| Formula | Case | Theory | Remark | ΔE‡ relative to the separated reactants [eV] | Barrier height measured from the adsorbed state [eV] |
|---|---|---|---|---|---|
| methylated amorphous SiO<sub>2</sub> with 2.8 Si-CH<sub>3</sub>/nm² and 1.4 OH/nm² (model of SiOCH) | reaction O-[C3H9Si]* + RuCpEt(CO)2 → O-Ru(C5H5)(CO)2* + [C3H9Si]Et (RuCpEt(CO)2 = dicarbonyl(cyclopentadienyl)(ethyl)ruthenium) at a full inhibitor layer of (dimethylamino)trimethylsilane (bound by SiMe3(NMe2) + H* → SiC3H9* + C2H7N; 0.7 per nm²), 1.45 nm² surface unit cell | optB88-vdW//r²SCAN+rVV10 | not checked against measurements; a higher saddle may lie on the way; a spectator ligand has slipped on or left its metal; one patch of a glass that a learned potential made; the slab may have a lower form | 2.80 | 3.64 |